Crystal & Case & Functional & Remark & Core-level N 1s binding-energy shift (relative to N bonded to H and 2 C in gaseous HNMe2) [eV] \\
\hline
hydroxyl-covered monoclinic HfO$_2$($\bar{1}$11) with OH densities of 2.3 nm⁻² (terminal) and 2.3 nm⁻² (bridging) & N atom (bonded to H and 2 C, and to Hf of the surface; donating an H bond to O) of intact adsorbed HNMe2, adsorption density 0.76 nm⁻² & PBEsol ΔSCF on r2SCAN+rVV10 geometries & not checked against measurements & -0.35 \\